r²SCAN gives Zn$_4$HfY (space group Pmmm) an interband contribution to ε$_2$ at 3 eV of 8.5 and an interband contribution to ε$_2$ at 5 eV of 11. r²SCAN predicts that Pt3AlSi5 (space group C2/c) has an interband contribution to ε$_2$ at 3 eV of 9.9 and an interband contribution to ε$_2$ at 5 eV of 11. r²SCAN predicts that In$_5$Ru$_6$Ta (space group Cmmm) has an interband contribution to ε$_2$ at 3 eV of 19 and an interband contribution to ε$_2$ at 5 eV of 8.3. r²SCAN predicts that ordered Zr$_2$Ga$_{0.5}$Al$_{0.5}$ (space group P4/mcc) has an interband contribution to ε$_2$ at 0.5 eV of 66, an interband contribution to ε$_2$ at 0.75 eV of 38, an interband contribution to ε$_2$ at 1 eV of 30, an interband contribution to ε$_2$ at 1.25 eV of 22, an interband contribution to ε$_2$ at 1.5 eV of 17 and an interband contribution to ε$_2$ at 2 eV of 17. r²SCAN predicts that Ca2Au3Al2 (space group Cmcm) has an interband contribution to ε$_2$ at 3 eV of 9.6 and an interband contribution to ε$_2$ at 5 eV of 5.3. r²SCAN predicts that Ru$_2$HfSc (space group Fm$\bar{3}$m) has an interband contribution to ε$_2$ at 0.5 eV of 29, an interband contribution to ε$_2$ at 0.75 eV of 16, an interband contribution to ε$_2$ at 1 eV of 5.6, an interband contribution to ε$_2$ at 1.25 eV of 5.1, an interband contribution to ε$_2$ at 1.5 eV of 14 and an interband contribution to ε$_2$ at 2 eV of 18. r²SCAN predicts that Y$_2$CaS$_3$ (space group P$\bar{3}$m1) has an interband contribution to ε$_2$ at 0.5 eV of 21, an interband contribution to ε$_2$ at 0.75 eV of 4.9, an interband contribution to ε$_2$ at 1 eV of 4.7, an interband contribution to ε$_2$ at 1.25 eV of 33, an interband contribution to ε$_2$ at 1.5 eV of 12 and an interband contribution to ε$_2$ at 2 eV of 3.4. r²SCAN+rVV10 predicts that C (space group P6/mmm) has an interband contribution to ε$_2$ at 3 eV of 4.9 and an interband contribution to ε$_2$ at 5 eV of 3.3. r²SCAN gives LaZn2In2 (space group I4/mmm) an interband contribution to ε$_2$ at 0.5 eV of 26, an interband contribution to ε$_2$ at 0.75 eV of 36, an interband contribution to ε$_2$ at 1 eV of 34, an interband contribution to ε$_2$ at 1.25 eV of 29, an interband contribution to ε$_2$ at 1.5 eV of 26 and an interband contribution to ε$_2$ at 2 eV of 25. r²SCAN predicts that SnZn$_2$Rh$_4$Ge (space group P4/mmm) has an interband contribution to ε$_2$ at 0.5 eV of 27, an interband contribution to ε$_2$ at 0.75 eV of 21, an interband contribution to ε$_2$ at 1 eV of 19, an interband contribution to ε$_2$ at 1.25 eV of 19, an interband contribution to ε$_2$ at 1.5 eV of 17 and an interband contribution to ε$_2$ at 2 eV of 14. r²SCAN predicts that PtHoAs (space group P6$_3$/mmc) has an interband contribution to ε$_2$ at 0.5 eV of 9.4, an interband contribution to ε$_2$ at 0.75 eV of 37, an interband contribution to ε$_2$ at 1 eV of 24, an interband contribution to ε$_2$ at 1.25 eV of 18, an interband contribution to ε$_2$ at 1.5 eV of 20 and an interband contribution to ε$_2$ at 2 eV of 14. r²SCAN gives Pt$_3$SrAs (space group I4mm) an interband contribution to ε$_2$ at 3 eV of 13 and an interband contribution to ε$_2$ at 5 eV of 5.4.